Simulation summary

Q: What does rev-vdW-DF2 give for SiH2I2 adsorbed on Si-terminated MnP-type RhSi(011) (axes b < a < c) precovered with 1.9 acac per nm² (1.58 nm² cell, acac: acetylacetonate) (remark: this method missed its lab check on clean surfaces; an adsorbed state may be short-lived; it may split as it lands)?
A: The E_ads (negative if bound) is -0.90 eV.

Q: What does HSE06-D3//r²SCAN+rVV10 give for SiH3(NEt2) adsorbed on hydroxylated α-Al2O3(0001), with 15.3 bridging OH per nm² (coverage 0.73 per nm², intact) (remark: not checked against measurements)?
A: The adsorption energy E_ads (negative = exothermic) is -0.82 eV.

Q: What does RPBE//rev-vdW-DF2 give for the cyclic fragment cyclo[CH(CH3)CH2CH2CH2CH2] on the Si-terminated PtSi(011) slab (cell axes b < a < c) (remark: the same calculation in rev-vdW-DF2 missed its lab check)?
A: The E_ads (negative if bound) is 0.30 eV and the reaction energy of formation from gaseous CH4 and gaseous H2 is 5.15 eV.

Task: estimate the rev-vdW-DF2//r²SCAN+rVV10 result for TiI4 adsorbed on amorphous HfO2 with 6.7 OH per nm² (coverage 0.84 per nm², intact) (remark: not checked against measurements; one small patch, and a learned potential made the glass).
Answer: adsorption energy E_ads (negative = exothermic) -1.69 eV

Task: estimate the rev-vdW-DF2//r²SCAN+rVV10 result for O3 adsorbed on fluorinated anatase TiO2(101), with 5.2 terminal F and 5.2 bridging F per nm² (coverage 0.86 per nm², intact) (remark: not checked against measurements).
Answer: adsorption energy E_ads (negative = exothermic) -0.15 eV

Task: estimate the RPA+rSE@PBEsol//r²SCAN+rVV10 result for HCl adsorbed on 4H-SiC(0001), with one H on each top Si atom (coverage 1.02 per nm², intact) (remark: not checked against measurements).
Answer: adsorption energy E_ads (negative = exothermic) -0.10 eV

Task: estimate the ωB97M-V//r²SCAN+rVV10 result for α-cristobalite SiO2(101) (4.9 single silanols per nm²) with adsorbed SiF3 (molecular adsorption, coverage 0.61 nm⁻²) (remark: the same calculation in r2SCAN+rVV10 missed its lab check; at best metastable, as a reacted form is lower in r2SCAN+rVV10).
Answer: adsorption energy E_ads (negative = exothermic) -0.47 eV

Task: estimate the RPBE//rev-vdW-DF2 result for CpH adsorbed on Ru/Si-terminated CsCl-type RuSi(110) (remark: the same calculation in rev-vdW-DF2 missed its lab check).
Answer: E_ads (negative if bound) -0.10 eV and reaction energy of formation from gaseous CH4 and gaseous H2 6.40 eV

Task: estimate the rev-vdW-DF2 result for TaCp(CO)4 adsorbed on Al-terminated Al3Ta(110) precovered with 17.2 Al per nm² (1.86 nm² surface supercell) (remark: this method missed its lab check on clean surfaces).
Answer: E_ads (negative if bound) -0.55 eV and coverage-induced change in adsorption energy from the clean surface (positive if weaker) 0.31 eV

Q: What does rev-vdW-DF2//r²SCAN+rVV10 give for AlMe2Cl adsorbed on Si(100)-(2×1), with one NH2 and one H on each dimer, and every NH2 on the same side of the row (coverage 0.85 per nm², intact) (remark: not checked against measurements; counts from the monomer, though the vapour can be largely dimers)?
A: The adsorption energy E_ads (negative = exothermic) is -1.51 eV.

Q: What does optB88-vdW//rev-vdW-DF2 give for SiBr2/C54-TiSi2(111) (Si-terminated) (remark: the same calculation in rev-vdW-DF2 missed its lab check; some starts fell apart, so it may be short-lived)?
A: The E_ads (negative if bound) is -1.99 eV and the reaction energy to form it from the gases HBr, SiH4 and H2 is -2.26 eV.

Q: What does r²SCAN+rVV10//rev-vdW-DF2 give for the MoOCl2/Mo(110) adsorption system (remark: the same calculation in rev-vdW-DF2 missed its lab check; some starts fell apart, so it may be short-lived)?
A: The E_ads (negative if bound) is -5.24 eV and the formation energy w.r.t. Mo(s) + HCl(g) + H2O(g) + H2(g) is -4.28 eV.

Task: estimate the rev-vdW-DF2 result for EtI adsorbed on bare Ru(0001) (coverage 0.99 per nm², intact) (remark: the same calculation in r2SCAN+rVV10 missed its lab check; at best metastable, as a reacted form is lower in r2SCAN+rVV10).
Answer: adsorption energy E_ads (negative = exothermic) -1.44 eV

Q: What does rev-vdW-DF2 give for Cl adatom on the Rh(111) surface with an initial Zn areal density of 11.9 nm⁻² (1.01 nm² surface supercell) (remark: this method missed its lab check on clean surfaces; the surface itself rearranges; the layer rearranges into a higher form than its reference, and a lower one may exist)?
A: The E_ads (negative if bound) is -3.62 eV and the coverage-induced change in adsorption energy from the clean surface (positive if weaker) is -0.01 eV.

Task: estimate the rev-vdW-DF2//r²SCAN+rVV10 result for HF adsorbed on amorphous Ta2O5 with 4.7 OH per nm² (coverage 0.79 per nm², intact) (remark: not checked against measurements; one small patch, and a learned potential made the glass; the surface is metastable, as it has a lower form).
Answer: adsorption energy E_ads (negative = exothermic) -0.86 eV

Task: estimate the rev-vdW-DF2 result for the CH3N(CH3)CH2C(CH3)O/Cu(111) adsorption system (remark: this method missed its lab check).
Answer: E_ads (negative if bound) -0.86 eV and formation energy (gas-phase reference states: CH4, H2O, NH3, H2) 4.56 eV

Q: What does RPBE//rev-vdW-DF2 give for SiI3N(C(CH3)(NCH3))(CH3) adsorbed on Si-terminated IrSi(011) (axes b < a < c) (remark: the same calculation in rev-vdW-DF2 missed its lab check; a lower, chelated state may have been missed)?
A: The E_ads (negative if bound) is 0.37 eV and the formation energy referenced to gas-phase CH4, NH3, SiH4, HI and H2 is 3.68 eV.

Task: estimate the r²SCAN+rVV10//rev-vdW-DF2 result for SiH3Cl* on Si-terminated tetragonal MoSi2(112) with F* preadsorbed at 14.5 nm⁻² (1.24 nm² surface supercell) (remark: the same calculation in rev-vdW-DF2 missed its lab check on clean surfaces; the surface itself rearranges; the layer has a lower arrangement that the search missed; may include a further rebuilding of the surface).
Answer: E_ads (negative if bound) -0.52 eV and coverage-induced change in adsorption energy from the clean surface (positive if weaker) -0.17 eV

Q: What does r²SCAN+rVV10//rev-vdW-DF2 give for NH3(ads) on NiAl(110) with Al/Ni termination (remark: the same calculation in rev-vdW-DF2 missed its lab check)?
A: The E_ads (negative if bound) is -0.98 eV.

Task: estimate the ωB97M-V//r²SCAN+rVV10 result for AlCl3 adsorbed on GaN(0001) with OH on 3/4 of the top Ga atoms and H2O on the remaining 1/4 (molecular adsorption, coverage 0.95 nm⁻²) (remark: not checked against measurements; the slab has an unscreened polarization field; counts from the monomer, though the vapour can be largely dimers; the surface is metastable, as it has a lower form; a bond of the surface opens).
Answer: adsorption energy E_ads (negative = exothermic) -2.93 eV

Q: What does RPBE//rev-vdW-DF2 give for the BHCl2/W(110) adsorption system (remark: the same calculation in rev-vdW-DF2 missed its lab check)?
A: The E_ads (negative if bound) is -1.49 eV and the reaction energy to form it from the gases HCl, BH3 and H2 is -3.11 eV.

Task: estimate the r²SCAN+rVV10 result for AlMe2Cl adsorbed on a free sheet of graphene (molecular adsorption, coverage 0.77 nm⁻²) (remark: not checked against measurements; counts from the monomer, though the vapour can be largely dimers).
Answer: adsorption energy E_ads (negative = exothermic) -0.50 eV

Task: estimate the ωB97M-V//r²SCAN+rVV10 result for Hf(OMe)4 adsorbed on β-Si3N4(0001) with 6.0 F and 6.0 NH per nm² (molecular adsorption, coverage 0.67 nm⁻²) (remark: not checked against measurements; counts from the monomer, though the vapour can be largely dimers; at best metastable, as a reacted form is lower in r2SCAN+rVV10).
Answer: adsorption energy E_ads (negative = exothermic) -0.89 eV

Q: What does HSE06-D3//r²SCAN+rVV10 give for the BF3/Cu2O(111) adsorption system with a bare substrate (molecular adsorption, coverage 0.81 nm⁻²) (remark: not checked against measurements)?
A: The adsorption energy E_ads (negative = exothermic) is -1.42 eV.

Task: estimate the rev-vdW-DF2//r²SCAN+rVV10 result for atomic O adsorbed on fluorinated bixbyite Y2O3(111), with 9.3 F per nm² (areal density of adsorbates: 0.52 nm⁻²) (remark: not checked against measurements; one of several forms of this termination).
Answer: adsorption energy E_ads (negative = exothermic) -2.72 eV and E(adsorbate/surface) − E(surface) − ½E(O2) 0.36 eV

Q: What does rev-vdW-DF2 give for SiI2(ads) on NiSi(111) with Ni/Si termination (remark: this method missed its lab check; the surface itself rearranges; a bond is so stretched that an adsorbate may be little more than its pieces; some starts fell apart, so it may be short-lived)?
A: The E_ads (negative if bound) is -2.76 eV and the reaction energy to form it from the gases HI, SiH4 and H2 is -2.84 eV.

Task: estimate the r²SCAN+rVV10 result for AlMe2Cl adsorbed on bare monoclinic ZrO2(001) (coverage 0.93 per nm², intact) (remark: not checked against measurements; counts from the monomer, though the vapour can be largely dimers; the surface is metastable, as it has a lower form; at best metastable, as a reacted form is lower in r2SCAN+rVV10; a bond of the surface opens).
Answer: adsorption energy E_ads (negative = exothermic) -3.23 eV

Task: estimate the vdW-DF2 result for the N2H4/TiN(100) adsorption system with a bare substrate (molecular adsorption, coverage 0.86 nm⁻²) (remark: the same calculation in r2SCAN+rVV10 missed its lab check).
Answer: adsorption energy E_ads (negative = exothermic) -0.95 eV

Task: estimate the RPBE-D3//r²SCAN+rVV10 result for ZnEt2 adsorbed on a free monolayer of h-BN (molecular adsorption, coverage 0.74 nm⁻²) (remark: not checked against measurements).
Answer: adsorption energy E_ads (negative = exothermic) -0.50 eV

Q: What does rev-vdW-DF2//r²SCAN+rVV10 give for atomic O adsorbed on fluorinated wurtzite ZnO(10-10), with 11.9 F per nm² (coverage 0.75 per nm²) (remark: not checked against measurements; the surface is metastable, as it has a lower form; a bond of the surface opens)?
A: The adsorption energy E_ads (negative = exothermic) is -2.33 eV and the E(adsorbate/surface) − E(surface) − ½E(O2) is 0.75 eV.

Q: What does HSE06-D3//r²SCAN+rVV10 give for HCl on Ge(100)-(2×1) bearing a SH–H pair on every dimer in the same-side (non-alternating) arrangement along the row (molecular adsorption, coverage 0.78 nm⁻²) (remark: not checked against measurements)?
A: The adsorption energy E_ads (negative = exothermic) is -0.36 eV.

Task: estimate the vdW-DF2 result for BuNH2 adsorbed on bare β-Mo2N(001) (molecular adsorption, coverage 0.69 nm⁻²) (remark: the same calculation in r2SCAN+rVV10 missed its lab check; the surface is metastable, as it has a lower form).
Answer: adsorption energy E_ads (negative = exothermic) -1.39 eV